Computed values

Crystal	Space group	System	Method	Result
TlGaSSe	-	sheet	LDA (VWN)	computed band gap 0.4 eV
Al4SSeTe2	P3m1	-	MACE-MPA-0+D3(BJ) (machine-learned potential)	elastic constant C44 13.23 GPa; Poisson's ratio (Hill average) 0.268